{"compound": "Ag1 Au3 Ba2", "space_group": "#69", "method": "DFT (r2SCAN)", "hyperbolic bandwidth [eV]": 0.00, "absorptive part ε_2 of the interband dielectric function averaged from 800 to 2500 nm": 15}
{"compound": "Au3 Ca2 In1 Zn4", "space_group": "#115", "method": "DFT (r2SCAN)", "hyperbolic bandwidth [eV]": 0.00, "absorptive part ε_2 of the interband dielectric function averaged from 800 to 2500 nm": 37}